Simulation summary

According to r2SCAN+SOC, cubic Ca<sub>4</sub>MgAu in No. 216 has a formation energy of -0.4 eV per atom.
According to r²SCAN, monoclinic Ta<sub>2</sub>V<sub>2</sub>C<sub>3</sub> in No. 12 has a formation energy of -0.7 eV per atom.